GGA-PBE predicts that Ga2AlAs3 in No. 146 has a ΔH_f of -0.38 eV atom⁻¹.

LAK gives PbZn4Se5 in No. 160 (remark: doubtful: it includes the strain energy of another functional's geometry) a ΔH_f of -0.77 eV atom⁻¹.

GGA-PBEsol predicts that HfTi2N3 in No. 71 has a ΔH_f of -1.94 eV atom⁻¹.

PET-OMAD-S (machine-learned potential) gives InGa2Sb3 in No. 44 a ΔH_f of -0.10 eV atom⁻¹.

AM05 predicts that AgCuCoSn in No. 160 (remark: doubtful: it includes the strain energy of another functional's geometry) has a ΔH_f of 0.14 eV atom⁻¹.

GGA-PBEsol predicts that ordered Mg0.25Hg0.75Te in No. 6 has a ΔH_f of -0.30 eV atom⁻¹.

DFT-LDA gives Sr2MnRePb4 in No. 119 a ΔH_f of 0.16 eV atom⁻¹.

PET-OMat-S (machine-learned potential) predicts that SnReTe4 in No. 187 (remark: doubtful: it includes the strain energy of another functional's geometry) has a ΔH_f of 0.14 eV atom⁻¹.